Computed values

formula & space group & case & expt. & functional & remark & calculated band-gap energy [eV] \\
\hline
rock-salt BaSe(001) & - & film thickness 6.6 Å & bulk BaSe (NaCl structure, Fm-3m): band gap 3.42 eV (2 K, indirect, X-Gamma) & HSE06+D3(BJ) & - & 2.94 \\
Sn2S3Se & P21/m & - & - & revPBE+D3(BJ) & - & 0.93 \\
orthorhombic MoFeP(010) & No. 62 & film thickness 3.6 Å & - & optB88-vdW & doubtful & 0.00 \\
monoclinic Cs3TlPb4Br12 & No. 6 & - & - & PBE0@PBE & - & 4.37 \\